According to r2SCAN+U, NaCo(HCO2)3 (space group C2) has an absolute value of eQV_zz/h at the cobalt nucleus of 96.5 MHz and a highest NQR transition frequency for Co of 20.2 MHz.

According to r2SCAN+U, BaCoNbO5 (space group C2/c) has an absolute value of eQV_zz/h at the cobalt nucleus of 146 MHz, a highest NQR transition frequency for Co of 30.1 MHz, a Vzz(Nb) of 6.73 ×10²¹ V/m², a ηQ(Nb) of 0.80, an absolute value of eQV_zz/h at the niobium nucleus of 52.1 MHz and a highest NQR transition frequency for Nb of 8.22 MHz.

According to DFT (r2SCAN), Pt2ScB (space group P6_222) has an absolute value of eQV_zz/h at the boron nucleus of 1.17 MHz and a highest NQR transition frequency for B of 0.587 MHz.

At the DFT (r2SCAN) level, Sn2Ag2ScLa (space group P3m1) shows an absolute value of eQV_zz/h at the scandium nucleus of 3.36 MHz and a highest NQR transition frequency for Sc of 0.719 MHz.

At the r2SCAN+U level, TaCr2BiO8 (space group Cmmm) shows an absolute value of eQV_zz/h at the chromium nucleus of 7.25 MHz, a highest NQR transition frequency for Cr of 3.69 MHz, a Vzz(Ta) of 13.9 ×10²¹ V/m², a ηQ(Ta) of 0.79, an absolute value of eQV_zz/h at the tantalum nucleus of 1062 MHz and a highest NQR transition frequency for Ta of 212 MHz.

At the DFT (r2SCAN) level, Zn2Pt8Sb (space group C2/m) shows an absolute value of eQV_zz/h at the antimony nucleus of 179 MHz and a highest NQR transition frequency for Sb of 52.0 MHz.

According to DFT (r2SCAN), BiZn2Au10 (space group Fmmm) has an absolute value of eQV_zz/h at the bismuth nucleus of 229 MHz and a highest NQR transition frequency for Bi of 36.1 MHz.

At the DFT (r2SCAN) level, Zn2Mg2Y3 (space group C2/m) shows an absolute value of eQV_zz/h at the zinc nucleus of 5.48 MHz and a highest NQR transition frequency for Zn of 1.56 MHz.